Calculated properties

crystal, symmetry, method, remark, result
NaYIrH6 (sodium yttrium iridium hydride), F-43m, DFT (r2SCAN), -, mass that the first step gives off as H2 0.33 %
CuAl2S4 (copper aluminum sulfide), Fd-3m, DFT (r2SCAN), the magnetic order is undecided, largest atomic moment 0.15 μB; magnetisation 0.00 T; size of the spin polarisation at Fermi level 0.00 %; lead of parallel spins over the best other order -1 meV per magnetic atom
LiNbO3-type LiOsO3, R3c, hybrid DFT (HSE06), -, computed band gap 1.67 eV
Fe3B, P42/n, DFT (r2SCAN), -, bulk modulus 214 GPa